DFT results

| compound | space group | system | theory | vibrational energy ħω of C in the fixed host (lower of two modes across the path) [meV] | vibrational energy ħω of C in the fixed host (higher of two modes across the path) [meV] |
|---|---|---|---|---|---|
| HfN | Fm-3m | C migration by the interstitial mechanism, at rest C takes a site of N and pushes that atom out, at the highest saddle for diffusion in three dimensions, C next to 4 N and 4 Hf | r2SCAN meta-GGA | 97 | 98 |